Sb5Sc4Ti (I4/mmm) / HSE06 / calculated band gap 0.0 eV
monoclinic double perovskite NbO6ScSr2, (010) surface plane, 11.4 Å film / HSE03 / calculated band gap 4.2 eV
ceria (CeO2) (Fm-3m), (111) surface, 6.2 Å film / HSE06 / calculated band gap 3.6 eV [measured: bulk CeO2 (Fm-3m): band gap 3.2 eV (bulk)]
AuPtW (P4/nmm), (100) surface plane, 6.9 Å film / TM / calculated band gap 0.0 eV
TiAs2-type HfSb2, (010) surface plane, 3.7 Å film / HISS / calculated band gap 0.0 eV
AgCa4CuN2 (Amm2), (010) surface plane, 3.5 Å film / HSE06 / calculated band gap 0.6 eV
Ag3Zn4Al4 (P-1), (100) surface, 14.1 Å film / HSE06 / calculated band gap 0.0 eV
CaZn2AlSi (Imm2) / optPBE-vdW / calculated band gap 0.0 eV